First-principles data

* MgCd3Se4 (P-43m): GW (G0W0@r2SCAN) theoretical band-gap energy 2.38 eV
* orthorhombic CaNi5P3 (Cmcm, #63): r²SCAN optical dielectric constant (real part, 633 nm) -0.88, optical dielectric constant (imaginary part, 633 nm) 17